When an O atom (bonded to 1 In, 1 Ga and 1 Zn; 3.94 Å from the defect) at interstitial H (charge +1; as a hydroxyl; nearest metals Ga at 2.4 Å, Ga at 2.5 Å, In at 2.5 Å, In at 2.6 Å and Zn at 3.3 Å) in amorphous InGaZnO₄ (a-InGaZnO₄) is calculated with LAK on r2SCAN geometries (remark: such values missed their lab check; a learned potential made the glass), the C_Q(¹⁷O) is 3.21 MHz.